First-principles data

- decomposition CH3CH2CH* → CH3CH2C* + H* over Al-terminated γ-TiAl(110): rev-vdW-DF2 (remark: not checked against measurements) reaction energy (each species adsorbed separately) -0.39 eV
- the reaction iPr-amd* → CH3CH(CH3)NCCH3* + CH3CH(CH3)N* on Ni/Si-terminated NiSi(111), iPr-amd: N,N'-diisopropylacetamidinate: harmonic transition-state theory on RPBE//rev-vdW-DF2 log10 of the forward rate constant in s⁻¹ (200 °C) 7.8, log10 of the forward rate constant in s⁻¹ (300 °C) 8.7, log10 of the forward rate constant in s⁻¹ (400 °C) 9.4, log10 of the backward rate constant in s⁻¹ (300 °C, per site at unit coverages) -1.0
- a-InGaZnO (In:Ga:Zn = 2:1:2), O atom (bonded to 1 In, 1 Ga and 1 Zn at 1.82 to 2.10 Å), melt-quench model no. 1, without defects: LAK on r²SCAN geometries (remark: such values missed their lab check; a learned potential made the glass) quadrupole coupling C_Q of ¹⁷O 3.71 MHz
- amorphous oxide of Ga and Zn in the atomic ratio 2:1, O vacancy (charge +1; the missing O was bonded to 2 Ga and 1 Zn; nearest metals Ga at 1.7 Å, Ga at 1.8 Å, Zn at 2.2 Å, Zn at 3.0 Å and Ga at 3.0 Å): LAK on r²SCAN geometries (remark: not checked against measurements; a learned potential made the glass; this form is never the stable one in HSE06) standard deviation of the whole ESR pattern from In, Ga and H hyperfine splittings 62.1 mT, standard deviation of the whole ESR pattern from In, Ga and H hyperfine splittings (without the nucleus that adds most) 15.6 mT, participation ratio of the spin (as a share of a cell of about 170 atoms) 0.048
- single Ar atom on free-standing single-layer 1H-WS2 with a monovacancy in the upper S plane: HSE06-D3(BJ) on r²SCAN+rVV10 geometries (remark: r2SCAN+rVV10 missed its lab check on the few such cases measured) adsorption energy (in its physisorption well on the upper side, negative if bound) -0.189 eV
- the reaction CH3N(CH2)CCHN(CH2)CH2* → CH3N(CH)CCHN(CH2)CH2* + H* on Ni-terminated δ-Ni2Si(100) (axes b < a < c): harmonic transition-state theory on RPBE//rev-vdW-DF2 log10 of the forward rate constant in s⁻¹ (200 °C) 7.9, log10 of the forward rate constant in s⁻¹ (300 °C) 8.8, log10 of the forward rate constant in s⁻¹ (400 °C) 9.4, log10 of the backward rate constant in s⁻¹ (300 °C, per site at unit coverages) 8.9
- reaction Ru(acac)2(CO)2* → Ru(CH3C(O)CC(CH3)O)(acac)(CO)2* + H* on Ru/Si-terminated CsCl-type RuSi(110), acac: acetylacetonate: r²SCAN+rVV10//rev-vdW-DF2 (remark: this method puts whole depositions too far uphill) reaction energy (each species adsorbed separately) -0.77 eV
- amorphous SiO2 with one OH group to six Si (modelled as Si36O75H6), reaction Si-OH + H2O → Si-OH + H2O of one molecule with one Si-OH bond, at one 1.6 Å bond picked as typical, with the attacked Si bonded to 4 O, and the leaving O to 1 H and 1 Si at an angle of 126° to the bond: rev-vdW-DF2 on r²SCAN+rVV10 geometries (remark: not checked against measurements; the glass is a bond-switching model; other bonds change too) energy of the molecule beside the bond before it reacts (relative to the free gas and the empty glass) -0.07 eV
- gas-phase reaction NBr3 → NBr2 + Br: ωB97M-V//PBE0-D3(BJ) (remark: not checked against measurements) bond dissociation enthalpy at 298 K 108.0 kJ/mol, Gibbs energy of reaction at 298 K and 1 bar 67 kJ/mol, Gibbs energy of reaction at 500 K and 1 bar 39 kJ/mol, Gibbs energy of reaction at 700 K and 1 bar 11 kJ/mol
- adsorbed SiBrCl2 on Si-terminated TaSi2(10-12): rev-vdW-DF2 (remark: some starts fell apart, so it may be short-lived) net Bader charge on the adsorbate -0.53 e, work function change on adsorption (one adsorbate per 1.53 nm²) 0.24 eV, highest harmonic wavenumber of the adsorbate 480 cm-1
- low-density non-crystalline InGaZnO4 (mass density 5.24 g/cm³), O atom (neighbours Ga at 1.88 Å (which has 4 O), Ga at 1.92 Å (5 O), In at 2.11 Å (4 O); 3.41 Å from the defect) at an O vacancy (charge 0; the missing O was bonded to 2 In and 2 Zn; nearest metals In at 1.8 Å, In at 2.2 Å, Zn at 2.5 Å and Zn at 2.6 Å): r2SCAN (remark: such values missed their lab check; a learned potential made the glass) quadrupole coupling C_Q of ¹⁷O 3.36 MHz, field-gradient asymmetry η 0.78
- bare Ge(100), with buckled dimers (p(2×2)), reaction PCl3 → PCl2* + Cl*, 1.28 nm² cell: optB88-vdW//r²SCAN+rVV10 (remark: r2SCAN+rVV10 missed its lab check on barriers; a lower path may exist) activation barrier (from the adsorbed state) 0.16 eV, transition-state energy (relative to the separated reactants) -0.63 eV
- (OH + H)/Si(100)-(2×1) with one pair on every dimer and all pairs oriented alike along the row, band of the Hf-N stretch of N bonded to two C and Hf (mixed with the rock of CH3 bonded to N; 3 modes per cell) at the reacting site after the step O-H* + Hf(NEtMe)4 → O-Hf(NEtMe)3* + HNEtMe, 1.2 nm² surface cell: rev-vdW-DF2 (remark: not checked against measurements; the product may have lower forms) infrared intensity (per cell, field normal to the surface) 2.2 km/mol
- benzotriazole adsorbed on amorphous SiO2 with 4.1 OH per nm², adsorbed as the whole molecule, 0.69 per square nanometre: r²SCAN+rVV10 (remark: one small patch, and a learned potential made the glass; the surface is metastable, as it has a lower form) deformation energy of the surface 0.24 eV, deformation energy of the adsorbate 0.03 eV, interaction energy of the deformed adsorbate and surface -1.71 eV, nonlocal dispersion term of the adsorption energy -0.54 eV
- corundum (Al2O3), Mg_Al–V_O center, charge 0, spin 1/2, about C1 symmetry, nucleus: Al with 5 O at 1.80 to 1.96 Å, 2.91 Å from the atom with the most spin: DD-PBE0 on HSE06 geometries (remark: the isotropic part lacks core polarization) isotropic ²⁷Al hyperfine coupling a 52.9 MHz, axial ²⁷Al hyperfine coupling b (A∥ = a + 2b) 8.12 MHz
- anti-aligned SnS2-on-H-MoTe2 bilayer in the AbA AcB registry, stacking written from the bottom layer up, anion sites capitalized, lattice mismatch fully accommodated by strain: rev-vdW-DF2 (remark: not checked against measurements; rough, as the gap is nearly or fully closed; sensitive to the choice of valence shells) energy relative to AbA BaC stacking 93.97 meV per unit cell, interlayer spacing between the facing atomic planes 3.876 Å